Calculated properties

Crystal & Case & Functional & Remark & Result \\
\hline
the reaction Si2Cl6* → SiCl2SiCl3* + Cl* on Si-terminated CoSi2(111) precovered with 16.1 Si per nm² & 1.12 nm² cell & harmonic transition-state theory on rev-vdW-DF2 & this method missed its lab check on clean surfaces' barriers; may be too fast, as any rise to the separated fragments isn't counted & log10 of the forward rate constant in s⁻¹ (200 °C) 4.5; log10 of the forward rate constant in s⁻¹ (300 °C) 5.9; log10 of the forward rate constant in s⁻¹ (400 °C) 6.8; log10 of the reaction probability per collision from the gas (300 °C) -7.4 \\
cleavage of cyclo[C(CH$_{3}$)(SiI$_{2}$)CHCHCHCH]* to cyclo[C(CH$_{3}$)(SiI)CHCHCHCH]* + I* on HfSi(210), Si termination, with axis lengths b < c < a & - & harmonic transition-state theory on rev-vdW-DF2 & this method missed its lab check on barriers & log10 of the forward rate constant in s⁻¹ (200 °C) 11.9; log10 of the forward rate constant in s⁻¹ (300 °C) 12.2; log10 of the forward rate constant in s⁻¹ (400 °C) 12.4; log10 of the backward rate constant in s⁻¹ (300 °C, per site at unit coverages) 10.0 \\
dissociation of adsorbed CH$_{3}$OH into adsorbed CH$_{3}$O and H on the Al/Ru-terminated RuAl(110) surface & - & harmonic transition-state theory on optB88-vdW//rev-vdW-DF2 & the same calculation in rev-vdW-DF2 missed its lab check on barriers & log10 of the forward rate constant in s⁻¹ (200 °C) 9.5; log10 of the forward rate constant in s⁻¹ (300 °C) 10.1; log10 of the forward rate constant in s⁻¹ (400 °C) 10.6; log10 of the backward rate constant in s⁻¹ (300 °C, per site at unit coverages) 0.9; log10 of the reaction probability per collision from the gas (300 °C) -0.4 \\
Mo(OH)Cl$_{4}$* dissociating to MoCl$_{4}$* + OH* on Mo/Si-terminated tetragonal MoSi$_{2}$ (110) & - & harmonic transition-state theory on optB88-vdW//rev-vdW-DF2 & the same calculation in rev-vdW-DF2 missed its lab check on barriers & log10 of the forward rate constant in s⁻¹ (200 °C) 4.7; log10 of the forward rate constant in s⁻¹ (300 °C) 6.2; log10 of the forward rate constant in s⁻¹ (400 °C) 7.2; log10 of the backward rate constant in s⁻¹ (300 °C, per site at unit coverages) 3.6 \\
Si$_{3}$H$_{8}$* → SiH$_{3}$SiHSiH$_{3}$* + H* on Si-terminated tetragonal WSi$_{2}$(112) with 9.6 preadsorbed Si atoms/nm² & 1.24 nm² cell & harmonic transition-state theory on r2SCAN+rVV10//rev-vdW-DF2 & the same calculation in rev-vdW-DF2 missed its lab check on clean surfaces' barriers & log10 of the forward rate constant in s⁻¹ (200 °C) 9.0; log10 of the forward rate constant in s⁻¹ (300 °C) 9.4; log10 of the forward rate constant in s⁻¹ (400 °C) 9.8; log10 of the reaction probability per collision from the gas (300 °C) -1.1 \\
breakdown of Al(CH$_{3}$)$_{3}$Cl already adsorbed on tungsten (110) into Al(CH$_{3}$)$_{2}$Cl* and CH$_{3}$* & - & harmonic transition-state theory on optB88-vdW//rev-vdW-DF2 & the same calculation in rev-vdW-DF2 missed its lab check on barriers; a bond is so stretched that an adsorbate may be little more than its pieces & log10 of the forward rate constant in s⁻¹ (200 °C) 12.2; log10 of the forward rate constant in s⁻¹ (300 °C) 12.3; log10 of the forward rate constant in s⁻¹ (400 °C) 12.3 \\
dissociation of adsorbed CH$_{3}$OH into adsorbed CH$_{3}$ and adsorbed OH on Ir(111) bearing 3.1 acetylacetonate ligands per nm² & 1.61 nm² cell, acac: acetylacetonate & harmonic transition-state theory on optB88-vdW//rev-vdW-DF2 & the same calculation in rev-vdW-DF2 missed its lab check on clean surfaces' barriers; the layer has a lower arrangement that the search missed; the search may have missed a lower arrangement of the layer; only an estimate, as no saddle converged & log10 of the forward rate constant in s⁻¹ (200 °C) -5.9; log10 of the forward rate constant in s⁻¹ (300 °C) -3.0; log10 of the forward rate constant in s⁻¹ (400 °C) -0.9; log10 of the reaction probability per collision from the gas (300 °C, if the layer doesn't block it) -14.6 \\
reaction HF* + O* → OH* + F* on Al/Cu-terminated θ-CuAl2(101) & - & harmonic transition-state theory on rev-vdW-DF2 & this method missed its lab check on barriers & log10 of the forward rate constant in s⁻¹ (200 °C, per site at unit coverages) 11.4; log10 of the forward rate constant in s⁻¹ (300 °C, per site at unit coverages) 11.4; log10 of the forward rate constant in s⁻¹ (400 °C, per site at unit coverages) 11.4; log10 of the backward rate constant in s⁻¹ (300 °C, per site at unit coverages) 4.9 \\